Simulation summary

At the PBE+D3(BJ) level, an ultrathin sheet of tin zinc oxide Sn7ZnO8 (Cm) (1 layer) shows a direction-averaged hole mass mh (harmonic mean) of 5.334 m0.
At the PBE level, ordered Mg1.5Zn0.5SnO4 (Pm) shows a direction-averaged hole mass mh (harmonic mean) of 3.642 m0 and an energy relative to the composition-weighted average of Mg2SnO4 and Zn2SnO4 in their Pbam forms of 8.490 meV per atom.
At the LDA level, an ultrathin sheet of BiSScSeTe (remark: doubtful) shows a direction-averaged hole mass mh (harmonic mean) of 0.276 m0.
At the r²SCAN level, AsGaIn2P2 (Cm) shows a direction-averaged hole mass mh (harmonic mean) of 0.144 m0.
According to r²SCAN, Al2Ga2NAs3 (C2) has a direction-averaged hole mass mh (harmonic mean) of 0.200 m0.
At the PBEsol level, ordered In0.5Ga0.5AlO3 (Cm) shows a direction-averaged hole mass mh (harmonic mean) of 2.634 m0.
According to PBEsol, Ge3N8Zr3 (C2) has a direction-averaged hole mass mh (harmonic mean) of 0.942 m0.
According to PBE+D3(BJ), a sheet of CaBiS2F (P4/nmm) (1 layer) has a direction-averaged hole mass mh (harmonic mean) of 0.092 m0.
According to r²SCAN, Mg2SnSiN4 (I-4) has a direction-averaged hole mass mh (harmonic mean) of 1.095 m0.
According to LDA, GeN4SiSn (P2_1/m) has a direction-averaged hole mass mh (harmonic mean) of 1.658 m0, a polycrystalline shear modulus in the Voigt-Reuss-Hill approximation of 61.47 GPa, an aggregate Young's modulus Y (VRH) of 166.2 GPa, a VRH Poisson's ratio of 0.351 and a Vickers hardness (empirical model) of 9.283 GPa.
At the r²SCAN level, AlB5O (C2/m) shows a direction-averaged hole mass mh (harmonic mean) of 0.356 m0 and an energy relative to the composition-weighted average of B6O and Al6O in their R-3m forms of 150.3 meV per atom.
At the rev-vdW-DF2 level, ordered Cd0.5Zn0.5AsS3 (C2) (remark: doubtful) shows a direction-averaged hole mass mh (harmonic mean) of 1.286 m0.